Calculated properties

At the DFT (PBEsol) level, orthorhombic La2 O6 Sc1 Y1 (No. 38) shows a CBM effective mass of 0.96 m0.
At the mBJ level, wolframite-type MgWO₄ (-3% biaxial strain in the (010) plane) shows a CBM effective mass of 2.15 m0.
At the DFT (r2SCAN) level, triclinic Ca4 Hf1 N4 (No. 2) (+1% biaxial strain in the (100) plane) shows a CBM effective mass of 0.41 m0.
According to DFT (PBEsol), beta-Lu₂Si₂O₇ has a CBM effective mass of 0.46 m0.
At the mBJ level, orthorhombic Ca1 O6 Pb1 Zr2 (No. 25) shows a CBM effective mass of 0.86 m0.
According to TPSS, tetragonal Cs1 H2 Rb1 (No. 123) has a CBM effective mass of 0.51 m0.
According to GLLB-SC, trigonal C2 Si1 Ti1 (No. 156) (at 9 GPa) has a CBM effective mass of 1.02 m0.
According to DFT (PBEsol), tetragonal Hf1 O6 Sr2 Ti1 (No. 123) (at 5 GPa) (remark: doubtful) has a CBM effective mass of 0.63 m0.
At the DFT (PBE) level, ZrS2 (Pca21) shows a CBM effective mass of 0.77 m0.
At the DFT (PBEsol) level, a sheet of GeSnS2Se2 (+1.2% uniaxial strain along a shortest lattice vector) shows a CBM effective mass of 0.37 m0.
At the DFT (PBE) level, tetragonal Br1 Cl4 Cu5 (No. 139) shows a CBM effective mass of 0.24 m0.
At the GFN1-xTB (tight binding) level, GeSi4 (R3m) (+1% uniaxial strain along [0001]) shows a CBM effective mass of 0.35 m0.
According to DFT (r2SCAN), spinel Li₂MoO₄ has a CBM effective mass of 2.38 m0.
At the DFT (PBE) level, tetragonal O2 Zr1 (No. 137) (-0.5% uniaxial strain along [001]) shows a CBM effective mass of 0.80 m0.
According to DFT (PBEsol), trigonal S7 Se1 Sn3 Ti1 (No. 156) (remark: doubtful: the gap is so narrow that the bands may be inverted) has a CBM effective mass of 0.41 m0.
According to GLLB-SC, trigonal Cd1 Se3 Zn2 (No. 156) (+1.5% uniaxial strain along [11-20], other dimensions held) has a CBM effective mass of 0.11 m0.